DFT results

Compound  Symmetry  Theory  Real part of the dielectric function at 633 nm  Imaginary part of the dielectric function at 633 nm
SrAuAl4Ge2 (strontium gold aluminum germanide)  R-3m  r²SCAN  13  11
La2B3Br  P-6m2  r²SCAN  5.0  13
Ni5GeSb  P4/mmm  r²SCAN  -3.8  18
LaIn2Sb  P4/mmm  r2SCAN+rVV10  -16  16